{"compound": "triclinic Cu3Si4CO12F2", "space_group": "P-1, no. 2", "method": "r2SCAN+U+rVV10", "E_form [eV atom⁻¹]": -2.27}
{"compound": "trigonal Ba8Mn3Ta4O24", "space_group": "P-3m1, no. 164", "method": "r2SCAN+U", "E_form [eV atom⁻¹]": -3.02}
{"compound": "rhombohedral Fe3Co4Al", "space_group": "R-3m, no. 166", "method": "DFT (r2SCAN)", "E_form [eV atom⁻¹]": -0.31}
{"compound": "rhombohedral Li6Mn2ON2S", "space_group": "R3m, no. 160", "method": "DFT (r2SCAN)", "E_form [eV atom⁻¹]": -1.06}
{"compound": "cubic Au4S", "space_group": "P-43m, no. 215", "method": "r2SCAN+rVV10", "E_form [eV atom⁻¹]": 0.04}
{"compound": "orthorhombic Ti3O4(SO4)2", "space_group": "Cccm, no. 66", "method": "r2SCAN+U+rVV10", "E_form [eV atom⁻¹]": -2.35}
{"compound": "trigonal HgNi6O7", "space_group": "P-3m1, no. 164", "method": "r2SCAN+U", "E_form [eV atom⁻¹]": -1.11}
{"compound": "Co2HfGe", "space_group": "Fm-3m", "method": "DFT (r2SCAN)", "E_form [eV atom⁻¹]": -0.43}
{"compound": "orthorhombic LuFe2GeC", "space_group": "Cmcm, no. 63", "method": "DFT (r2SCAN)", "E_form [eV atom⁻¹]": -0.36}
{"compound": "orthorhombic LuZn3WN5", "space_group": "Ima2, no. 46", "method": "DFT (r2SCAN)", "E_form [eV atom⁻¹]": -0.68}
{"compound": "Ra2HfO4", "space_group": "P21/c", "method": "hybrid DFT (HSE06)", "E_form [eV atom⁻¹]": -2.97}
{"compound": "hexagonal FeV2N3", "space_group": "P-6m2, no. 187", "method": "DFT (PBEsol)", "E_form [eV atom⁻¹]": -0.89}
{"compound": "orthorhombic Gd3O4", "space_group": "Pnma, no. 62", "method": "DFT (r2SCAN)", "E_form [eV atom⁻¹]": -3.48}
{"compound": "trigonal Sc2Ga3N5", "space_group": "P3m1, no. 156", "method": "DFT (r2SCAN)", "E_form [eV atom⁻¹]": -1.23}
{"compound": "rhombohedral Hg3Cd2Te5", "space_group": "R3m, no. 160", "method": "r2SCAN+rVV10", "E_form [eV atom⁻¹]": -0.30}
{"compound": "V3In2Sn5", "space_group": "Fmm2", "method": "DFT (r2SCAN)", "E_form [eV atom⁻¹]": 0.14}
{"compound": "triclinic AuGe2BO6", "space_group": "P-1, no. 2", "method": "DFT (r2SCAN)", "E_form [eV atom⁻¹]": -1.68}
{"compound": "InNbF8", "space_group": "P4/mmm", "method": "r2SCAN+rVV10", "E_form [eV atom⁻¹]": -2.97}
{"compound": "monoclinic LaBi2ScO6", "space_group": "P21, no. 4", "method": "r2SCAN+rVV10", "E_form [eV atom⁻¹]": -2.59}
{"compound": "orthorhombic In3W2O10", "space_group": "I222, no. 23", "method": "DFT (r2SCAN)", "E_form [eV atom⁻¹]": -2.04}
{"compound": "triclinic CaAg2WS4", "space_group": "P-1, no. 2", "method": "DFT (r2SCAN)", "E_form [eV atom⁻¹]": -0.96}
{"compound": "TiO2", "space_group": "P-3m1", "measured": "TiO2 (rutile, P42/mnm): formation enthalpy = -944.6 kJ/mol (298 K)", "method": "r2SCAN+U", "E_form [eV atom⁻¹]": -3.13}
{"compound": "monoclinic Sr3VSb3", "space_group": "C2/m, no. 12", "method": "DFT (r2SCAN)", "E_form [eV atom⁻¹]": -0.95}
{"compound": "Ba3Sc2P4", "space_group": "C2/c", "method": "DFT (r2SCAN)", "E_form [eV atom⁻¹]": -1.41}